Calculated properties

Calculations on the neutral point defect Se_S (site 1 of 9) in a sheet of ordered W0.4Mo0.6S1.8Se0.2 (cell size N_atoms = 30) with optPBE-vdW (remark: doubtful) yield a valence band maximum below the vacuum level of 5.82 eV.